Computed values

PBE0-D3(BJ)//ωB97X-D3(BJ) run on SnHCl⁺ (rearranged) + H + 2e⁻ channel in the electron ionization of gas-phase SnH2Cl (remark: not checked against measurements) finished: thermodynamic threshold (T = 0 K) = 10.07 eV
PBE0-D3(BJ)//ωB97X-D3(BJ) run on gas-phase dissociative electron attachment e⁻ + InCl(NMe2) → In(NMe2)⁻ + Cl (remark: not checked against measurements) finished: thermodynamic threshold (T = 0 K) = 2.30 eV
CCSD(T)//ωB97X-D3(BJ) run on the gas-phase dissociative ionization e⁻ + ReO3(OH) → ReO2(OH)⁺ + O + 2 e⁻ (remark: not checked against measurements; some of this molecule's thresholds have a large triples correction) finished: thermodynamic threshold (T = 0 K) = 15.31 eV
PBE0-D3(BJ)//ωB97X-D3(BJ) run on gas-phase dissociative ionization e⁻ + GeMe(CF3) → Ge(CF3) + CH3⁺ + 2 e⁻ (remark: not checked against measurements) finished: thermodynamic threshold (T = 0 K) = 12.76 eV
PBE0-D3(BJ)//ωB97X-D3(BJ) run on gas-phase dissociative ionization e⁻ + P(tBu)Cl2 → P(tBu)Cl + Cl⁺ + 2 e⁻ (remark: not checked against measurements) finished: thermodynamic threshold (T = 0 K) = 16.43 eV
r2SCAN-D4//ωB97X-D3(BJ) run on the gas-phase dissociative electron attachment e⁻ + SiH2(NHtBu)2 → SiH2(NHtBu) + NHtBu⁻ (remark: not checked against measurements) finished: thermodynamic threshold (T = 0 K) = 3.31 eV
ωB97M-V//ωB97X-D3(BJ) run on gas-phase dissociative ionization e⁻ + Ir(CNMe) → Ir + CNMe⁺ + 2 e⁻, CNMe: methyl isocyanide (remark: not checked against measurements) finished: thermodynamic threshold (T = 0 K) = 13.95 eV
PBE0-D3(BJ)//ωB97X-D3(BJ) run on electron-induced dipolar dissociation of gaseous AsH2 into H⁻ and AsH⁺ (remark: not checked against measurements) finished: thermodynamic threshold (T = 0 K) = 11.92 eV
ωB97M-V//ωB97X-D3(BJ) run on gas-phase EI fragmentation WH2F + e⁻ → [WHF]⁺ + H + 2e⁻ (remark: not checked against measurements) finished: thermodynamic threshold (T = 0 K) = 11.33 eV
r2SCAN-D4//ωB97X-D3(BJ) run on gas-phase dissociative ionization e⁻ + HfCl3(NHMe) → HfCl3 + NHMe⁺ (rearranged) + 2 e⁻ (remark: not checked against measurements) finished: thermodynamic threshold (T = 0 K) = 10.43 eV
ωB97M-V//ωB97X-D3(BJ) run on gas-phase dissociative electron attachment e⁻ + InMe3(OMe2) → InMe2(OMe2)⁻ (as loosely held pieces) + CH3 (remark: not checked against measurements) finished: thermodynamic threshold (T = 0 K) = 1.84 eV
CCSD(T)//ωB97X-D3(BJ) run on gas-phase dissociative ionization e⁻ + EtCpH → C5H5⁺ (SMILES [C]1=CC=CC1) + C2H5 + 2 e⁻, parent molecule: 1-ethylcyclopentadiene (remark: a ground state's spin is unsure) finished: thermodynamic threshold (T = 0 K) = 12.84 eV
CCSD(T)//ωB97X-D3(BJ) run on gas-phase dissociative ionization e⁻ + GaMe2(NH2) → GaMe2⁺ + NH2 + 2 e⁻ (remark: not checked against measurements) finished: thermodynamic threshold (T = 0 K) = 10.02 eV
ωB97M-V//ωB97X-D3(BJ) run on gas-phase dissociative ionization e⁻ + InCpMe2 → InCpMe + CH3⁺ + 2 e⁻ (remark: not checked against measurements) finished: thermodynamic threshold (T = 0 K) = 12.28 eV
r2SCAN-D4//ωB97X-D3(BJ) run on gas-phase dissociative electron attachment e⁻ + MgCl(OMe) → MgCl + OCH3⁻ (remark: not checked against measurements) finished: thermodynamic threshold (T = 0 K) = 2.37 eV
CCSD(T)//ωB97X-D3(BJ) run on gas-phase dissociative ionization e⁻ + Mo(CNMe) → Mo + CNMe⁺ + 2 e⁻, CNMe: methyl isocyanide (remark: not checked against measurements; a ground state's spin is unsure) finished: thermodynamic threshold (T = 0 K) = 11.86 eV
CCSD(T)//ωB97X-D3(BJ) run on gas-phase dissociative ionization e⁻ + NHSiMe3 → SiMe3 + NH⁺ + 2 e⁻, parent molecule: trimethylsilylaminyl radical (remark: not checked against measurements; a ground state's spin is unsure; spin-contaminated) finished: thermodynamic threshold (T = 0 K) = 17.38 eV
CCSD(T)//ωB97X-D3(BJ) run on dissociative electron capture by Ge(NH2)2 in the gas phase giving Ge(NH2) + NH2⁻ (remark: not checked against measurements) finished: thermodynamic threshold (T = 0 K) = 2.89 eV
ωB97M-V//ωB97X-D3(BJ) run on the gas-phase dissociative ionization e⁻ + NiI(NH2) → NiI + NH2⁺ + 2 e⁻ (remark: not checked against measurements) finished: thermodynamic threshold (T = 0 K) = 13.90 eV
PBE0-D3(BJ)//ωB97X-D3(BJ) run on gas-phase dissociative electron attachment e⁻ + (SiMe2OMe)2O → CH3Si(O)(CH3)OCH3 + SiMe2(OMe)⁻, parent molecule: 1,3-dimethoxytetramethyldisiloxane (remark: not checked against measurements) finished: thermodynamic threshold (T = 0 K) = 4.95 eV
PBE0-D3(BJ)//ωB97X-D3(BJ) run on the gas-phase dissociative electron attachment e⁻ + AlCl(SH) → AlCl + SH⁻ (remark: not checked against measurements) finished: thermodynamic threshold (T = 0 K) = -0.04 eV
PBE0-D3(BJ)//ωB97X-D3(BJ) run on F-loss channel forming SnFCl2⁻ in DEA to gaseous SnF2Cl2 (remark: not checked against measurements) finished: thermodynamic threshold (T = 0 K) = 0.42 eV
B2GP-PLYP-D3(BJ)//ωB97X-D3(BJ) run on the gas-phase dissociative electron attachment e⁻ + WOS2 → WOS + S⁻ (remark: not checked against measurements; a ground state's spin is unsure) finished: thermodynamic threshold (T = 0 K) = 2.93 eV
ωB97M-V//ωB97X-D3(BJ) run on gas-phase ion-pair formation e⁻ + PH(tBu) → PH⁻ + tBu⁺ + e⁻ (remark: not checked against measurements) finished: thermodynamic threshold (T = 0 K) = 8.20 eV